crystal & space group & case & method & result \\
\hline
PtTe & R$\bar{3}$m & (10$\bar{1}$1) surface, 10.1 Å film & PBEsol & electronic DOS in a window of about ±0.2 eV centered on the Fermi energy 0.565 states/eV per atom \\
HfTiH4 & R-3m & (11-20) surface, 6.6 Å film & PBE & electronic DOS in a window of about ±0.2 eV centered on the Fermi energy 0.544 states/eV per atom \\
AgCuS2 & P21/c & (010) surface, 9.5 Å film & PBE & electronic DOS in a window of about ±0.2 eV centered on the Fermi energy 0.678 states/eV per atom \\
IrNiSi$_2$ & Pmc2$_1$ & (010) surface, 6.0 Å film & PBE & electronic DOS in a window of about ±0.2 eV centered on the Fermi energy 0.622 states/eV per atom \\
2H-gold & - & (0001) surface, 7.2 Å film & LDA & electronic DOS in a window of about ±0.2 eV centered on the Fermi energy 0.326 states/eV per atom \\
AuCuFe$_2$Bi$_2$ & P$\bar{4}$m2 & (001) surface, 15.2 Å film & PBEsol & electronic DOS in a window of about ±0.2 eV centered on the Fermi energy 1.050 states/eV per atom; spin polarization around the Fermi energy -53.09 %; maximum spin magnetic moment on a single atom 2.832 μB \\
palladium (Pd) & Fm$\bar{3}$m & (001) surface, 9.7 Å film & PBE+SOC & electronic DOS in a window of about ±0.2 eV centered on the Fermi energy 2.008 states/eV per atom \\
NiSi2 & Fm-3m & - & PBE & electronic DOS in a window of about ±0.2 eV centered on the Fermi energy 0.295 states/eV per atom; ⟨v$_F$⟩ 6.606 10⁵ m/s \\